First-principles data

According to PET-OMAD-S (machine-learned potential), monoclinic TiNbMoSi₆ [P2] has a formation energy of -0.6 eV/atom.

At the MS2 level, rhombohedral Rb₃Au₃Sb₂ [R-3m] shows a calculated VBM–CBM gap of 1.3 eV.

At the SCAN level, a 2D slab of BiIn₂SbTe₆ (uniaxial strain εxx = -2%, x ∥ shortest lattice vector) shows an electron affinity (EA) of 5.0 eV.

According to DFT-LDA, rhombohedral Mn₂Ni₄HgGe [R-3m] has a formation energy of 0.0 eV/atom.

At the GLLB-SC level, monoclinic ZrTiO₄ [P2₁/m] (at a pressure of 9 GPa) shows a me* of 2.51 m0.

According to DFT (PBEsol), trigonal LuInGa₂O₆ [P-3m1] has a density ρ of 7.490 g/cm^3, an average nearest-neighbor distance of 1.988 angstrom, a unit cell dimension a of 3.372 angstrom, a unit-cell edge length c of 11.82 angstrom and an average of the 6 shortest interatomic distances from the Lu site of 2.193 angstrom.

According to MACE-MPA-0 (machine-learned potential), HfCo6Ge3Si3 [P-6m2] (+0.75% uniaxial strain along [11-20]) has a strain energy of 0.576 meV per atom and a uniaxial stress (tension positive) of 1.925 GPa.

At the PET-MAD-S 1.6 (machine-learned potential) level, orthorhombic Ni₂Si [Pnma] (+3% isotropic strain within the (001) plane) shows a strain energy of 16.26 meV per atom and an average in-plane stress (σxx + σyy)/2 (tensile > 0) of 7.666 GPa.